crystal	symmetry	case	functional	remark	result
Y₃Zr₃TaN₈	R3̄m, no. 166	neutral native Y interstitial (Yᵢ), 60-atom cell	PBEsol	doubtful	DOS within ~0.4 eV of EF 0.154 states/eV per atom
Zr4GeP2	P21/m	-	r2SCAN+rVV10	-	DOS within ~0.4 eV of EF 0.445 states/eV per atom
Pt₅In	-	(010)-oriented film, about 12 Å thick, with Cu for the outermost Pt	BLYP	-	DOS within ~0.2 eV of EF 0.451 states/eV per atom
Sr2RuH6	Fm-3m	-	LDA	-	polycrystalline longitudinal sound velocity 4.777 km s⁻¹; polycrystalline transverse sound velocity 2.774 km s⁻¹; Debye temperature from elastic constants 406.6 K
CsRbPuO₂Br₄	Cm, no. 8	-	HSE12s	-	net spin moment 0.22 μB per atom
CoCuIn₂	P6/mmm, no. 191	-	r2SCAN+rVV10	-	DOS within ~0.4 eV of EF 0.358 states/eV per atom; spin polarization near the Fermi level -26.38 %; largest local spin magnetic moment μ_spin 1.634 Bohr magnetons
Bi3Se4	R-3m	-	rev-vdW-DF2	-	DOS within ~0.2 eV of EF 0.417 states/eV per atom
YGa₃	Pm3̄m, no. 221	Y-site Ca (Ca_Y), 1 in 8	PBEsol	doubtful	DOS within ~0.4 eV of EF 0.375 states/eV per atom
ZrCu2Ga	P63/mmc	(10-10) surface, 3.6 Å film	PBEsol	-	surface energy 2.25 J/m²
Sc₆Zn₅Sn	Cmmm, no. 65	-	PET-MAD-S 1.6 (machine-learned potential)	-	GH 36.95 GPa; Hill-averaged Young's modulus 94.77 GPa; ν_VRH 0.282; polycrystalline longitudinal sound velocity 4.866 km s⁻¹; polycrystalline transverse sound velocity 2.679 km s⁻¹; Debye temperature from elastic constants 331.8 K
Al₂MoO₆	P4₂/mnm, no. 136	(001) surface plane, 4.3 Å film	PBEsol	-	electron affinity χ 4.05 eV
Sb6S2Se2Te5	C2/m	sheet, 1 layer	rVV10	-	electron affinity χ 4.71 eV
D022 TaAl₃	-	Ta-site Mn (Mn_Ta), 20% Mn	r2SCAN+SOC	-	DOS within ~0.4 eV of EF 0.188 states/eV per atom; total spin magnetic moment of the cell 2.384 Bohr magnetons; largest local spin magnetic moment μ_spin 2.922 Bohr magnetons; largest absolute orbital contribution to an atom's magnetic moment 0.030 Bohr magnetons
Ag₁₄InSn	P4/mmm, no. 123	neutral Ag vacancy defect (Vac_Ag) (site 1 of 5), 32-atom cell	HSEsol	-	DOS within ~0.4 eV of EF 0.260 states/eV per atom
Ba5CaMg4	P4/mmm	(101) surface, 8.4 Å film	HSE06	doubtful: it includes the strain energy of another functional's geometry	surface energy 0.46 J/m²
hcp Fe	P6₃/mmc, no. 194	substitutional Ru (Ru_Fe), 1 in 36	MS1	doubtful	DOS within ~0.4 eV of EF 0.696 states/eV per atom; total spin magnetic moment of the cell 0.034 Bohr magnetons; largest local spin magnetic moment μ_spin 2.491 Bohr magnetons
AgCu9	C2/m	(100) surface, 12.1 Å film	HSE06	doubtful: it includes the strain energy of another functional's geometry	surface energy 1.52 J/m²
Ca₂ZrSnS₆	P2₁/c, no. 14	(010) surface plane, 7.0 Å film	PBEsol	-	surface energy 0.59 J/m²
Zr₆PtPd	I4/mmm, no. 139	-	LDA	-	DOS within ~0.2 eV of EF 0.801 states/eV per atom
MgB₂C₂	Pnnm, no. 58	neutral C vacancy defect (Vac_C), 60-atom cell	LC-ωPBE	doubtful	calculated largest energy gap near the Fermi level 3.896 eV
TiPdGe	P31m, no. 157	Ti-site Ta (Ta_Ti), 1 in 9	mBEEF	-	DOS within ~0.4 eV of EF 0.555 states/eV per atom
Ni3CuAl2	P4/mmm	-	HSE06	doubtful: it includes the strain energy of another functional's geometry	formation energy from the elements -0.47 eV atom⁻¹
paramontroseite VO₂	Pnma, no. 62	vanadium-site Pb (Pb_V), 1 in 8	r2SCAN	-	DOS within ~0.4 eV of EF 0.218 states/eV per atom; spin polarization near the Fermi level 91.95 %; total spin magnetic moment of the cell 5 Bohr magnetons; largest local spin magnetic moment μ_spin 0.979 Bohr magnetons
VNi₂Si₃	P4̄m2, no. 115	Si-site Bi (Bi_Si) (site 1 of 3), 16.7% Bi	PBEsol+SOC	-	total spin magnetic moment of the cell 1.528 Bohr magnetons; largest local spin magnetic moment μ_spin 0.655 Bohr magnetons; largest absolute orbital contribution to an atom's magnetic moment 0.003 Bohr magnetons